Calculated properties

compound	case	theory	remark	result
O dangling bond (backed by one Si) near the interface of SiO2 on Si(001)	3.8 Å into the amorphous SiO2 from interface 1, total charge 0, reaction: O-H + H′2 → O-H′ + HH′	r2SCAN	one path at one site in one model; the reactants have a lower arrangement; the same calculation in HSE06 missed its lab check	initial-state energy relative to the isolated neutral passivated site and gas-phase H₂ 0.08 eV
undercoordinated O with one Hf neighbor near the interface of amorphous HfO₂ on monolayer WS₂	1.4 Å into the amorphous HfO2 from interface 1, total charge 0, reaction: O-H + H′2 → O-H′ + HH′	HISS	one path at one site in one model; not checked against measurements	initial-state energy relative to the isolated neutral passivated site and gas-phase H₂ 0.13 eV; energy of the transition state with respect to a lone neutral passivated site and a free H₂ molecule 1.95 eV; FS energy vs. lone neutral passivated center and H₂(g) 0.20 eV
N3≡Ga• dangling bond near the Si₃N₄/GaN polar-face interfaces	0.6 Å into the GaN from interface 1, the Ga face, (0001), of GaN against Si3N4, total charge 0, reaction: Ga-H + H′2 → Ga-H′ + HH′	HISS	one path at one site in one model; not checked against measurements	initial-state energy relative to the isolated neutral passivated site and gas-phase H₂ 0.82 eV; energy of the transition state with respect to a lone neutral passivated site and a free H₂ molecule 1.98 eV; FS energy vs. lone neutral passivated center and H₂(g) 0.83 eV
near-interface N dangling bond with mixed back bonds (two Al, one Ga) for Si₃N₄ on polar-oriented Al₀.₂₅Ga₀.₇₅N	0.8 Å into the Al0.25Ga0.75N from interface 2, the N face, (000-1), of Al0.25Ga0.75N against Si3N4, total charge 0, reaction: N-H + H′2 → N-H′ + HH′	RPBE	one path at one site in one model; an end point may not be fully relaxed; not checked against measurements	initial-state energy relative to the isolated neutral passivated site and gas-phase H₂ 0.78 eV
Si dangling bond back-bonded to two N and one O near the Si₂N₂O/Si(001) interface	3.4 Å into the amorphous Si2N2O from interface 2, total charge 0, reaction: Si-H + H′2 → Si-H′ + HH′	HSE06	one path at one site in one model; not checked against measurements	initial-state energy relative to the isolated neutral passivated site and gas-phase H₂ 0.36 eV; energy of the transition state with respect to a lone neutral passivated site and a free H₂ molecule 2.77 eV; FS energy vs. lone neutral passivated center and H₂(g) 0.36 eV
•Ge≡O3 defect near the GeO₂/Ge(001) interface	3.7 Å into the amorphous GeO2 from interface 2, total charge 0, reaction: Ge-H + H′2 → Ge-H′ + HH′	HSE06	one path at one site in one model; not checked against measurements	initial-state energy relative to the isolated neutral passivated site and gas-phase H₂ -0.01 eV; energy of the transition state with respect to a lone neutral passivated site and a free H₂ molecule 3.25 eV
Si dangling bond (three C back-bonds) near the nitrided SiO₂/4H-SiC(0001) and (000-1) interfaces	0.7 Å into the 4H-SiC from interface 1, the Si face, (0001), of 4H-SiC against nitrided SiO2, total charge 0, reaction: Si-H + H′2 → Si-H′ + HH′	HISS	one path at one site in one model; the same calculation in HSE06 missed its lab check	initial-state energy relative to the isolated neutral passivated site and gas-phase H₂ 0.32 eV; energy of the transition state with respect to a lone neutral passivated site and a free H₂ molecule 2.93 eV; FS energy vs. lone neutral passivated center and H₂(g) 0.32 eV